Computed values

| Crystal | Symmetry | System | Theory | Result |
|---|---|---|---|---|
| CrSi2 | Fddd | +2.25% [010]/[100] shear strain | SevenNet-0 (machine-learned potential) | energy relative to the unstrained structure 1.406 meV/atom; tangential stress 1.686 GPa |
| Ir8Ni | I4/mmm | +1.5% uniaxial deformation along [100] | GFN1-xTB (tight binding) | energy relative to the unstrained structure 2.368 meV/atom; uniaxial stress σ (positive in tension) 2.973 GPa |
| Ag2CaGeS4 | I-42m | -1% uniaxial deformation along [001] | PET-MAD-S 1.6 (machine-learned potential) | energy relative to the unstrained structure 0.383 meV/atom; uniaxial stress σ (positive in tension) -0.575 GPa |
| IrNiSr | Imma | [100] axis strained by +1.6%, remaining dimensions unchanged | PET-OMat-S (machine-learned potential) | energy relative to the unstrained structure 3.126 meV/atom; uniaxial stress σ (positive in tension) 3.382 GPa |
| Mn5Co | P-62m | +4.5% shear strain between [0001] and [11-20] | MACE-MPA-0 (machine-learned potential) | energy relative to the unstrained structure 3.711 meV/atom; tangential stress 2.438 GPa |